| Formula | Space group | System | Functional | Remark | Result |
|---|---|---|---|---|---|
| m-hafnia | - | titanium substituting for hafnium, charge +1, spin 1/2, about C1 symmetry, nucleus: O with 1 Ti at 2.07 Å and 2 Hf at 2.23 to 2.27 Å, with the most spin | HSE | - | smallest-magnitude principal value of the ¹⁷O hyperfine tensor 72.8 MHz; principal component of A(¹⁷O) with the second-largest magnitude 74.5 MHz; ¹⁷O A-tensor eigenvalue of largest magnitude -293 MHz; core correction A_1c to the ¹⁷O Fermi-contact hyperfine coupling 105 MHz |
| reaction CH3C(CH2)CH2* → tmm* + H* on Si-terminated tetragonal MoSi2(112) | - | tmm: trimethylenemethane | harmonic transition-state theory on RPBE//rev-vdW-DF2 | - | decadic logarithm of the forward rate coefficient in s⁻¹ at 200 °C 5.1; decadic logarithm of the forward rate coefficient in s⁻¹ at 300 °C 6.4; decadic logarithm of the forward rate coefficient in s⁻¹ at 400 °C 7.4; log10(k_rev/s⁻¹) at 300 °C, per site at unit coverages 3.0 |
| clean (0001) surface of ruthenium | - | reaction Hf(NMe2)4 → C8H23HfN4* + H* (by C-H scission; Hf(NMe2)4 = tetrakis(dimethylamido)hafnium) at a full inhibitor layer of benzaldehyde (bound by benzaldehyde → C7H5O* + ½ H2; 2.5 per nm²), less one molecule per cell,, at a gas pressure of 10 Pa, in a 1.57 nm² simulation cell | transition-state theory on r2SCAN+rVV10 | not checked against measurements; with estimated vibrations | k_B T² d ln k/dT for the reaction from the adsorbed state at 250 °C 0.54 eV; log10 of the prefactor of the reaction from the adsorbed state in s⁻¹ at 250 °C 13.1; common logarithm of the forward reaction rate coefficient (per second, from the adsorbed state) at 250 °C 7.9; log10 of the back-reaction rate constant in s⁻¹ at 250 °C 6.9; log10 of the probability of reaction per gas-surface collision at 250 °C -5.9 |
| monoclinic ZrO2 | P21/c | C on O's site next to Cl on O's site, charge -1, on the O site with 4 Zr at 2.15 to 2.27 Å and the O site with 3 Zr at 2.05 to 2.16 Å, atom: C with 4 Zr at 2.14 to 2.19 Å and 2 O at 2.72 to 2.76 Å, part of the defect | r2SCAN ΔSCF | such values missed their lab check | initial-state contribution to the C 1s core-level shift relative to interstitial C in charge state +4 -9.89 eV |
| amorphous-phase SiO2 | - | reaction Si-O + HBr → Si-Br + H-O of one molecule with one Si-O bond, at a typical Si–O–Si linkage of 158°, breaking bond 1.61 Å, target Si bonded to 4 O, leaving O to 2 Si | r2SCAN+rVV10 | this method missed its lab check on reaction energies; a learned potential made the glass | reaction Gibbs energy at 25 °C and 1 bar partial pressure of each gas 1.85 eV; reaction Gibbs energy at 400 °C and 1 bar partial pressure of each gas 2.43 eV; reaction Gibbs energy at 900 °C and 1 bar partial pressure of each gas 3.16 eV |
| Σ11 (113)[1-10] symmetric tilt grain boundary in CsCl-type RuAl | - | - | GGA-PBEsol | not checked against measurements | grain boundary energy 1.706 J m-2 |
| CCCHCHCHCHCHO* + O* → CCCHCHCHCHCO* + OH* step on the (111) surface of Cu | - | - | non-spin-polarized r2SCAN+rVV10//rev-vdW-DF2 in VASP | the same calculation in rev-vdW-DF2 missed its lab check; these minima needn't be the lowest | forward activation energy from the local minimum immediately preceding the transition state 1.387 eV; barrier of the reverse reaction from the nearest minimum on the product side of the transition state 0.596 eV |
| I elimination from cyclo[C(CH3)(SiI2)CHCHCHCH]* to give cyclo[C(CH3)(SiI)CHCHCHCH]* + I* on the Si-terminated (011) face of PtSi (b < a < c) | - | - | optB88-vdW//rev-vdW-DF2 | the same calculation in rev-vdW-DF2 missed its lab check; the saddle has no imaginary mode on a rigid slab | E_a from the adsorbed reactant 0.54 eV |
| tantalum(V) nitride | Cmcm, #63 | boron substituting for nitrogen, Wyckoff position 4c, coordinated by 4 Ta at an average distance of 2.14 Å | DD-RSH-CAM | - | nearest-neighbor B-N distance (charge state +6) 1.47 Å; magnitude of the B displacement from its lattice site for defect charge +6 3.20 Å; nearest-neighbor B-N distance (charge state +5) 1.47 Å; magnitude of the B displacement from its lattice site for defect charge +5 3.20 Å; nearest-neighbor B-N distance (charge state +2) 1.43 Å; magnitude of the B displacement from its lattice site for defect charge +2 2.30 Å |
| gas-phase reaction Zn(iPr-amd)(C2H5) → Zn(CH3CH(CH3)NC(CH3)NH)(C2H5) + CH3CHCH2 | - | iPr-amd: N,N'-diisopropylacetamidinate | ωB97M(2)//PBE0-D3(BJ) | not checked against measurements | Δ_rH(298 K) 79.4 kJ mol⁻¹ |
| interstitial O at the metastable form of the coincidence interface of Si-terminated NiSi2(111) with N-terminated TiN(111) | - | most stable interstitial site, solute density one per 0.88 nm², cells matched 7:12 at the surfaces, in-plane twist 10.9°, TiN strains -2.8% and -2.8% | r²SCAN | not checked against measurements; an idealized interface, with no sites tried inside the TiN; the clean interface may be only metastable | ΔE_seg (bulk interstitial reference in NiSi2, negative = segregation favored) -1.59 eV |
| unpassivated (010)-oriented NiSi (Pnma axes, with b the smallest lattice constant) | - | reaction [C4H9S]* + HfCl4 → Cl* + [C4H9S]HfCl3* at a full inhibitor layer of butanethiol (bound by BuSH → C4H9S* + H*; 4.4 per nm²), surface cell area 1.13 nm² | rev-vdW-DF2//r2SCAN+rVV10 | not checked against measurements; the slab has a lower form | saddle-point energy relative to the isolated reactants 0.18 eV; surface reaction barrier starting from the adsorbed state 0.73 eV |
| one W atom on suspended single-layer 1H-WS2 with one O substituting for S on the upper side | - | - | HSE06+rVV10 on r2SCAN+rVV10 geometries | the same calculation in r2SCAN+rVV10 missed its lab check; a lower state that displaces an atom of the sheet isn't counted | binding energy at the global-minimum site with respect to the free atom, positive if bound 3.33 eV; ΔE_min (ref. adatom on pristine sheet) -1.98 eV |
| clean (100)-oriented TiN surface | - | reaction SiMe3(NMe2) → C5H14NSi* + H* (by C-H scission, on the surface's metal atoms; SiMe3(NMe2) = (dimethylamino)trimethylsilane), surface cell area 1.16 nm² | rev-vdW-DF2//r2SCAN+rVV10 | not checked against measurements | ΔE, separated reactants → adsorbed products -0.54 eV |
| substrate-free TiO2 film (tetragonal rutile, P42/mnm) with (101) orientation and 6 layers of cations | - | 2 × (NH in place of O) per 50 Å² on each face, 2×1 supercell | r2SCAN+rVV10 | not checked against measurements | E_surf (mean of both faces, relative to the crystal and free NH3 and H2O at 0 K) 1.78 J m-2; reaction energy relative to the bare film per O replaced by NH, with NH3 consumed and H2O released (negative if favorable) 0.490 eV |
| amorphous InGaZnO4 of low density (5.53 g/cm³) | - | In atom (neighbours O at 2.06, 2.14, 2.21 and 2.63 Å; H at 1.69 Å; nearest metal In at 3.17 Å; 1.69 Å from the defect) at an O vacancy holding two H (charge 0; as two H on metals; the missing O was bonded to 1 In, 1 Ga and 1 Zn; nearest metals Zn at 2.6 Å, In at 2.6 Å, Ga at 2.7 Å, Zn at 2.9 Å and Zn at 3.2 Å) | r2SCAN ΔSCF | not checked against measurements; a learned potential made the glass | ΔBE(In 3d) relative to the In mean in the defect-free film 0.07 eV |
| Ge4Se3S | P-1 | As on Ge's site, an ordered alloy, on the 2i site with 1 S + 2 Se neighbours at a mean 2.53 Å | r2SCAN+rVV10 with HSE06 band edges | this method missed its lab check on levels | zero-phonon line for electron capture in charge state 0 0.73 eV; Franck–Condon relaxation energy on electron trapping by the 0 charge state 0.66 eV; average phonon energy ⟨ħω⟩ for electron trapping at a defect of charge 0 11 meV; lower bound on the Huang–Rhys factor S for electron capture in charge state 0 61.4; classical energy barrier to non-radiative electron capture by the defect in charge state 0 0.00 eV |
| NH_ads + O_ads -> OH_ads + N_ads on TaSi2(10-12) (Si-terminated) | - | - | rev-vdW-DF2 | this method missed its lab check; the surface itself rearranges | reaction barrier referenced to the separately adsorbed reactants 1.22 eV |
| the Al adatom on Al-terminated D513 Ni2Al3(10-10) | - | ideal cut, lowest-energy termination | r²SCAN | not checked against measurements | Vineyard pre-exponential factor of the jump rate along [010] 6.4 THz; ν_imag at the saddle point (magnitude), along [010] 2.7 THz |
| perovskite-type CaSnO3 | - | Pnma, cell relaxed at zero pressure, pseudocubic frame with a ≤ b ≤ c | LDA | the same calculation in r2SCAN+rVV10 missed its lab check | a-axis soft-mode frequency 107 1/cm; polar soft-mode frequency ω_SM along b 194 1/cm; soft-mode frequency (E ∥ c) 194 1/cm; a-axis soft-mode contribution normalized to the a-axis ionic dielectric constant 0.41; fraction of the b-axis ionic permittivity due to the soft mode 0.20; soft-mode fraction of the ionic dielectric constant along c 0.20 |
| amorphous ternary oxide containing indium and zinc in a mole ratio of 1 to 3 | - | O atom (bonded to 1 In and 2 Zn; 1.83 Å from the defect) at interstitial H (charge +1; as a hydroxyl; nearest metals Zn at 2.3 Å, In at 2.7 Å, Zn at 2.7 Å, Zn at 2.8 Å and In at 2.8 Å) | LAK on r2SCAN geometries | such values missed their lab check; a learned potential made the glass | ¹⁷O quadrupole coupling C_Q (eQV_zz/h) 3.49 MHz |
| isolated Tc⁰–Ru⁰ atom pair | - | lowest electronic state found, relative to the separated-atom limit | scalar-relativistic r2SCAN | not checked against measurements; r2SCAN's free Tc atom has a configuration that isn't the lowest in CCSD(T) | pair potential V(r) at r = 1.6 Å 2.854 eV; pair potential V(r) at r = 1.8 Å -1.866 eV; pair potential V(r) at r = 2 Å -2.655 eV |
| wurtzite gallium nitride | P63mc, #186 | gallium–nitrogen divacancy, charge -1, spin 1/2, about C1 symmetry, nucleus: Ga with 4 N at 1.95 Å, 3.49 Å from the atom with the most spin | r2SCAN on HSE06 geometries | - | C_Q(⁶⁹Ga) 1.77 MHz; atomic spin population (Voronoi partitioning) -0.002 electrons |
| gas-phase dissociation Zr(SH)⁻ (rearranged) → Zr⁻ + SH | - | - | ωB97M-V//ωB97X-D3(BJ) | not checked against measurements; spin-contaminated; an atom's spin-orbit lowering may be too small | D(0 K) 5.79 eV |
| gaseous MoOBr4⁻ | - | doublet, anion of: tetrabromooxomolybdenum | ωB97X-D3(BJ) | - | Mo Hirshfeld charge 0.57 e; O Hirshfeld charge -0.29 e; q_Hirshfeld per Br atom -0.32 e; Hirshfeld ρ_s(Mo) 0.86; Hirshfeld ρ_s(O) -0.04; spin population (Hirshfeld) of each bromine atom 0.05 |
| gaseous YO(OH) | - | name: hydroxooxoyttrium | ωB97X-D3(BJ) | - | Y Hirshfeld charge 0.99 e; Hirshfeld charge of the lone O atom attached to the central Y atom -0.65 e; net Hirshfeld charge of the hydroxide ligand -0.35 e |
| bare Au(111) | - | ordered monolayer of the carboxylic acid C5H10O2 (R-COOH → RCOO* + ½ H2, R = butyl), 5.49 molecules per nm², 2 per cell | rev-vdW-DF2 | this kind of calculation missed its lab check; such changes were mostly too negative; without the herringbone reconstruction | work function shift ΔΦ on coating -1.03 eV |
| dissociation of RuCl4 into RuCl3 and Cl in the gas phase | - | - | r2SCAN-D4//ωB97X-D3(BJ) | not checked against measurements; a ground state's spin is unsure | bond cleavage energy at 0 K 2.61 eV |
| amorphous Ga-Zn oxide (Ga:Zn = 5:1) | - | Zn atom (bonded to 5 O; 2.39 Å from the defect) at interstitial H (charge -1; as a hydroxyl; nearest metals Zn at 2.4 Å, Ga at 2.4 Å, Ga at 2.9 Å, Ga at 3.1 Å and Ga at 3.6 Å) | r²SCAN | not checked against measurements; a learned potential made the glass; metals trap two of the electrons, and in HSE06 such forms are almost never as stable as charge +1; includes a lasting rearrangement of the glass; without the cell's charged background, about 0.2 eV higher per unit of positive charge; with the core hole its sign may differ | initial-state ΔBE(Zn 1s) vs. the Zn mean in the defect-free film -0.65 eV; initial-state Zn 1s core-level binding energy shift relative to the same atom in the defect-free structure -0.20 eV |
| C atom detachment from a C6* chain to give CCCCC* + C* on Rh(211) | - | chain-C6: a chain of bare carbon atoms | harmonic transition-state theory on rev-vdW-DF2 | this method missed its lab check on barriers | decadic logarithm of the forward rate coefficient in s⁻¹ at 200 °C 1.5; decadic logarithm of the forward rate coefficient in s⁻¹ at 300 °C 3.6; decadic logarithm of the forward rate coefficient in s⁻¹ at 400 °C 5.0; log10(k_rev/s⁻¹) at 300 °C, per site at unit coverages 1.0 |
| water-induced Si–H scission in SiHF2-H under aqueous conditions | - | in neat water with 3 additional explicit waters, associative route | B3LYP-D4/C-PCM | this method missed its lab check | free energy rise between the two structures that determine the ωB97M-V barrier (25 °C) 69.7 kJ mol⁻¹ |
| F atom adsorbed on the W(110) surface | - | - | rev-vdW-DF2 | - | d(F_ads–W_surf), shortest 2.14 Å |